compound, symmetry, theory, result
rhombohedral Mg4Cu2Zn, "R-3m, No. 166", r²SCAN, closest Mg–Cu contact distance 2.64 Å; closest Mg–Zn contact distance 2.77 Å
monoclinic Li3Mg2IrO6, "C2/m, No. 12", r²SCAN, closest Ir–O contact distance 1.94 Å; closest Mg–O contact distance 2.06 Å; closest Li–O contact distance 2.10 Å
orthorhombic NaUZrSe4, "Imma, No. 74", r2SCAN+rVV10, closest Zr–Se contact distance 2.71 Å; closest Na–Se contact distance 2.76 Å; closest U–Se contact distance 2.89 Å
trigonal TlCeMgCl6, "P-31c, No. 163", r2SCAN+U, closest Mg–Cl contact distance 2.52 Å; closest Ce–Cl contact distance 2.77 Å; closest Tl–Cl contact distance 3.22 Å
trigonal FeRh3Ga2, "P-3m1, No. 164", r²SCAN, closest Rh–Ga contact distance 2.56 Å; closest Fe–Rh contact distance 2.60 Å
hexagonal CsTlY2Se4, "P-6m2, No. 187", r2SCAN+rVV10, closest Y–Se contact distance 2.88 Å; closest Tl–Se contact distance 3.30 Å; closest Cs–Se contact distance 3.55 Å
orthorhombic PtSn2, "Pnnm, No. 58", r²SCAN, closest Pt–Sn contact distance 2.68 Å
Ba4GaIr2O10, Cmc21, r²SCAN, closest Ga–O contact distance 1.83 Å; closest Ir–O contact distance 1.95 Å; closest Ba–O contact distance 2.55 Å
orthorhombic BaNpO3, "Pnma, No. 62", r2SCAN+U, closest Np–O contact distance 2.25 Å; closest Ba–O contact distance 2.69 Å
monoclinic Sr2CePuO6, "P21/c, No. 14", r2SCAN+U, closest Pu–O contact distance 2.23 Å; closest Ce–O contact distance 2.24 Å; closest Sr–O contact distance 2.50 Å
monoclinic CsBaCr3F12, "C2/c, No. 15", r2SCAN+U, closest Cr–F contact distance 1.86 Å; closest Ba–F contact distance 2.62 Å; closest Cs–F contact distance 3.20 Å
monoclinic Ba3U2PuS9, "C2/m, No. 12", r2SCAN+rVV10, closest U–S contact distance 2.60 Å; closest Pu–S contact distance 2.64 Å; closest Ba–S contact distance 3.11 Å
orthorhombic Zr2As5, "Cmcm, No. 63", r2SCAN+rVV10, shortest As–As distance 2.62 Å; closest Zr–As contact distance 2.78 Å
monoclinic Ag2ReF7, "C2/c, No. 15", r²SCAN, closest Re–F contact distance 1.95 Å; closest Ag–F contact distance 2.42 Å
monoclinic Y3ZnGe3, "C2/m, No. 12", r²SCAN, closest Zn–Ge contact distance 2.53 Å; shortest Ge–Ge distance 2.64 Å; closest Y–Ge contact distance 2.95 Å
cubic La3Pt6Ga2, "Im-3m, No. 229", r²SCAN, closest Pt–Ga contact distance 2.61 Å; closest La–Pt contact distance 3.12 Å
orthorhombic Sr2Ca6Mn8O23, "Pmm2, No. 25", r2SCAN+U, closest Mn–O contact distance 1.83 Å; closest Ca–O contact distance 2.39 Å; closest Sr–O contact distance 2.47 Å
cubic Ra2InRuO6, "Fm-3m, No. 225", r²SCAN, closest Ru–O contact distance 1.98 Å; closest In–O contact distance 2.18 Å; closest Ra–O contact distance 2.94 Å
orthorhombic C10H10Cl6N2Pt, "Ibam, No. 72", r2SCAN+rVV10, closest N–H contact distance 1.02 Å; closest H–C contact distance 1.08 Å; shortest C–C distance 1.38 Å; closest Pt–Cl contact distance 2.33 Å
orthorhombic Sr5TaN5, "Pbcm, No. 57", r²SCAN, closest Ta–N contact distance 1.94 Å; closest Sr–N contact distance 2.51 Å
trigonal Tl4Nb2O7, "P-3m1, No. 164", r2SCAN+rVV10, closest Nb–O contact distance 1.83 Å; closest Tl–O contact distance 2.46 Å
tetragonal platinum, "I4/mmm, No. 139", r²SCAN, shortest Pt–Pt distance 2.71 Å
AcMgOsO6, P312, r²SCAN, closest Os–O contact distance 1.88 Å; closest Mg–O contact distance 2.05 Å; closest Ac–O contact distance 2.52 Å
tetragonal Cu2MgO4, "I41/amd, No. 141", r²SCAN, closest Cu–O contact distance 1.82 Å; closest Mg–O contact distance 1.98 Å
tetragonal LaAgGa3, "I-4m2, No. 119", r²SCAN, shortest Ga–Ga distance 2.48 Å; closest Ag–Ga contact distance 2.62 Å; closest La–Ga contact distance 3.31 Å
tetragonal HfTiZnGa, "I-4m2, No. 119", r²SCAN, closest Hf–Ga contact distance 2.84 Å; closest Hf–Zn contact distance 2.84 Å; closest Ti–Zn contact distance 2.84 Å
Ra3MgTaNbO9, P3m1, r²SCAN, closest Nb–O contact distance 1.93 Å; closest Ta–O contact distance 1.94 Å; closest Mg–O contact distance 2.16 Å; closest Ra–O contact distance 2.92 Å
Li2CuCdF6, C2/c, r2SCAN+U, closest Li–F contact distance 1.85 Å; closest Cu–F contact distance 1.89 Å; closest Cd–F contact distance 2.22 Å
triclinic CsYSe3O8, "P-1, No. 2", r²SCAN, closest Se–O contact distance 1.67 Å; closest Y–O contact distance 2.22 Å; closest Cs–O contact distance 3.08 Å
MgZr6N, P-1, r²SCAN, closest Zr–N contact distance 2.20 Å; closest Mg–Zr contact distance 2.98 Å
tetragonal Ti2MnFePt2Al2, "P-4m2, No. 115", r²SCAN, closest Fe–Al contact distance 2.61 Å; closest Pt–Al contact distance 2.61 Å; closest Ti–Fe contact distance 2.61 Å; closest Ti–Mn contact distance 2.61 Å; closest Ti–Pt contact distance 2.61 Å
BaMn2FeSi2O9, C2, r2SCAN+U, closest Si–O contact distance 1.61 Å; closest Fe–O contact distance 1.87 Å; closest Mn–O contact distance 1.89 Å; closest Ba–O contact distance 2.71 Å